A Ta interstitial defect (Ta_i) in zincblende BAs was studied in HSE06 (remark: a lower state may be missing; spin-orbit coupling matters here, and is left out; less sure for a partly filled d or f shell; a charge may not be stable; this method missed its lab check), where its (2+/+) defect level above the top of the valence band equals 0.07 eV and its (2+/+) defect level below the bottom of the conduction band equals 1.76 eV. Se vacancy in freestanding monolayer 1T-ZrSe2 was studied in HSE06 (remark: a shallow level, mostly set by the cell's size; depends on the cell's size; such values missed their lab check), where its (2+/+) defect level above the top of the valence band equals 0.77 eV, its (2+/+) defect level below the bottom of the conduction band equals 0.44 eV, its charge-state transition energy E(+2/+1) on the absolute vacuum scale equals -5.41 eV, its (+/0) defect level above the top of the valence band equals 1.02 eV, its (+/0) defect level below the bottom of the conduction band equals 0.19 eV and its charge-state transition energy E(+1/0) on the absolute vacuum scale equals -5.16 eV. Substitutional P on the N site (P_N) in anosovite-type Ta3N5 (8f position, CN = 4 (Ta), average neighbour distance 2.12 Å) was studied in r²SCAN with HSE06 band edges (remark: an unsure finite-size correction), where its (6+/4+) defect level above the top of the valence band equals 1.23 eV and its (6+/4+) defect level below the bottom of the conduction band equals 1.04 eV. Within rev-vdW-DF2, Co adsorbed on free-standing single-layer 2H-MoSe2 (remark: such values missed their lab check) is found to have a (+/0) defect level above the top of the valence band of 0.25 eV, a (+/0) defect level below the bottom of the conduction band of 1.24 eV, a charge-state transition energy E(+1/0) on the absolute vacuum scale of -5.28 eV, a (0/−) defect level above the top of the valence band of 1.15 eV, a (0/−) defect level below the bottom of the conduction band of 0.34 eV and a charge-state transition energy E(0/-1) on the absolute vacuum scale of -4.38 eV. Within r²SCAN with HSE06 band edges + a polaron self-interaction correction, substitutional Al on the Hf site (Al_Hf) in ordered Hf0.5Zr0.5O2 in P-1, No. 2 (chemically ordered alloy) (remark: a charge may not be stable; the host's gap may be too narrow; the carriers probably lie mostly on the host's atoms; this method missed its lab check) is found to have a (+/0) defect level above the top of the valence band of 0.99 eV, a (+/0) defect level below the bottom of the conduction band of 4.38 eV, a (0/−) defect level above the top of the valence band of 1.09 eV and a (0/−) defect level below the bottom of the conduction band of 4.29 eV. Within r²SCAN with HSE06 band edges, interstitial Cr in 4H-SiC in P63mc (remark: a lower state may be missing; less sure for a partly filled d or f shell; an unsure finite-size correction; the host's gap may be too narrow) is found to have a (3+/2+) defect level above the top of the valence band of 0.66 eV and a (3+/2+) defect level below the bottom of the conduction band of 2.48 eV. Within r²SCAN with HSE06 band edges, an Ag substitutional (Ag_Ge) in diamond-cubic Ge (remark: an unsure finite-size correction; spin-orbit coupling matters here, and is left out; less sure for a partly filled d or f shell; this method missed its lab check) is found to have a (0/−) defect level above the top of the valence band of 0.35 eV and a (0/−) defect level below the bottom of the conduction band of 0.41 eV. As measured, Ge (Fd-3m) has a defect level above the valence band of 0.13 eV (for Ag, 300 K, acceptor) and a defect level below the conduction band of 0.09 eV (for Ag, acceptor). Within r²SCAN with HSE06 band edges, substitutional Re on the Si site (Re_Si) in alpha-quartz SiO2 in P3221, No. 154 (remark: spin-orbit coupling matters here, and is left out; less sure for a partly filled d or f shell; a charge may not be stable; an unsure finite-size correction; the host's gap may be too narrow) is found to have a (2−/3−) defect level above the top of the valence band of 7.78 eV and a (2−/3−) defect level below the bottom of the conduction band of 0.01 eV. Within r²SCAN with HSE06 band edges + a polaron self-interaction correction, substitutional Cu on the Al site (Cu_Al) in zincblende AlAs (remark: less sure for a partly filled d or f shell; this method missed its lab check) is found to have a (−/2−) defect level above the top of the valence band of 1.44 eV and a (−/2−) defect level below the bottom of the conduction band of 0.65 eV. An O monovacancy (V_O) in C-type Y2O3 (most stable geometry for each charge state) was studied in DD-r²SCAN (remark: not checked against measurements), where its (2+/+) defect level above the top of the valence band equals 3.65 eV, its d(ET − EV)/dp, +2/+1 level equals -14 meV/GPa and its pressure coefficient of the depth of the (+2/+1) charge transition level below the conduction band edge equals 43 meV/GPa. Within G0W0@r²SCAN + r²SCAN relaxation energies, interstitial Ta in Si2ON2 in Cmc21 (remark: a lower state may be missing; spin-orbit coupling matters here, and is left out; less sure for a partly filled d or f shell; an unsure finite-size correction; the host's gap may be too narrow; not converged with the cell's size; not checked against measurements) is found to have a (2−/3−) defect level above the top of the valence band of 6.46 eV. Interstitial Pd in rutile SnO2 in P42/mnm was studied in HSE06 (remark: a lower state may be missing; less sure for a partly filled d or f shell; the host's gap may be too narrow; this method missed its lab check), where its (4+/3+) defect level above the top of the valence band equals 0.60 eV, its (4+/3+) defect level below the bottom of the conduction band equals 2.26 eV, its (3+/2+) defect level above the top of the valence band equals 1.19 eV, its (3+/2+) defect level below the bottom of the conduction band equals 1.67 eV, its (2+/+) defect level above the top of the valence band equals 2.33 eV and its (2+/+) defect level below the bottom of the conduction band equals 0.53 eV. Within DD-r²SCAN, substitutional Re on the Zr site (Re_Zr) in monoclinic ZrO2 (most stable geometry for each charge state) (remark: not checked against measurements) is found to have a (+/0) defect level above the top of the valence band of 3.29 eV, a d(ET − EV)/dp, +1/0 level of 41 meV/GPa and a pressure coefficient of the depth of the (+1/0) charge transition level below the conduction band edge of -39 meV/GPa. Within HSE06, substitutional Rh on the La site (Rh_La) in hexagonal La2O3 in P-3m1, No. 164 (remark: less sure for a partly filled d or f shell; r2SCAN misplaces the host's 4f levels; the host's gap may be too narrow) is found to have a (−/2−) defect level above the top of the valence band of 2.96 eV, a (−/2−) defect level below the bottom of the conduction band of 2.32 eV, a (2−/4−) defect level above the top of the valence band of 4.16 eV and a (2−/4−) defect level below the bottom of the conduction band of 1.12 eV. I on P's site in free-standing monolayer phosphorene was studied in HSE06 (remark: such values missed their lab check), where its (0/−) defect level above the top of the valence band equals 1.70 eV, its (0/−) defect level below the bottom of the conduction band equals -0.10 eV and its charge-state transition energy E(0/-1) on the absolute vacuum scale equals -3.76 eV. Cd on Hf's site in monoclinic HfO2 in P21/c (net spin 1 μB at charge +1 and 0 μB at charge 0) was studied in HSE06 (remark: the same atoms are lower as another defect), where its (+/0) defect level above the top of the valence band equals 0.63 eV and its (+/0) defect level below the bottom of the conduction band equals 5.09 eV. W on Ga's site in ZnInGaO4 in R3m was studied in HSE06 (remark: spin-orbit coupling matters here, and is left out; less sure for a partly filled d or f shell; the host's gap may be too narrow), where its (3+/2+) defect level above the top of the valence band equals 2.09 eV, its (3+/2+) defect level below the bottom of the conduction band equals 0.95 eV, its (2+/+) defect level above the top of the valence band equals 2.92 eV and its (2+/+) defect level below the bottom of the conduction band equals 0.12 eV. A Si monovacancy (V_Si) in zincblende Si0.5Ge0.5 (chemically ordered alloy, most stable configuration at every charge state) was studied in DD-r²SCAN (remark: the spin is unsure; not checked against measurements), where its (0/−) defect level above the top of the valence band equals 0.38 eV, its d(ET − EV)/dp, 0/-1 level equals 31 meV/GPa and its pressure coefficient of the depth of the (0/-1) charge transition level below the conduction band edge equals -47 meV/GPa. Within G0W0@r²SCAN + r²SCAN+rVV10 relaxation energies, substitutional Br on the Se site (Br_Se) in monoclinic As2Se3 (site 4e (2 × As, mean bond length 2.43 Å)) (remark: not converged with the cell's size; not checked against measurements) is found to have a (0/−) defect level above the top of the valence band of 1.30 eV. Within DD-RSH-CAM, O on Sb's site in AlSb in F-43m (remark: spin-orbit coupling matters here, and is left out; a charge may not be stable; this method missed its lab check) is found to have a (−/2−) defect level above the top of the valence band of 1.79 eV and a (−/2−) defect level below the bottom of the conduction band of 0.00 eV. Sr on Ga's site in β-Ga2O3 in C2/m (on the 4i site with 6 O neighbours at a mean 2.00 Å) was studied in HSE06 (remark: a lower state may be missing; the host's gap may be too narrow; not checked against measurements), where its (0/−) defect level above the top of the valence band equals 0.90 eV and its (0/−) defect level below the bottom of the conduction band equals 3.32 eV. K adsorbed on free-standing single-layer 2H-WSe2 was studied in rev-vdW-DF2 (remark: depends on the cell's size; such values missed their lab check), where its (0/−) defect level above the top of the valence band equals 1.94 eV, its (0/−) defect level below the bottom of the conduction band equals -0.34 eV and its charge-state transition energy E(0/-1) on the absolute vacuum scale equals -3.37 eV. Si on O's site in Dy2O3 in Ia-3 was studied in DD-RSH-CAM (remark: the host's gap may be too wide; 4f levels left out), where its (5+/4+) defect level above the top of the valence band equals 3.37 eV, its (5+/4+) defect level below the bottom of the conduction band equals 3.37 eV, its (4+/3+) defect level above the top of the valence band equals 4.09 eV, its (4+/3+) defect level below the bottom of the conduction band equals 2.64 eV, its (0/2−) defect level above the top of the valence band equals 5.81 eV and its (0/2−) defect level below the bottom of the conduction band equals 0.92 eV. Within G0W0@r²SCAN + r²SCAN relaxation energies, substitutional H on the O site (H_O) in paratellurite (TeO2) (remark: the host's gap may be too narrow; the carriers probably lie mostly on the host's atoms; not converged with the cell's size; not checked against measurements) is found to have a (+/−) defect level above the top of the valence band of 3.13 eV.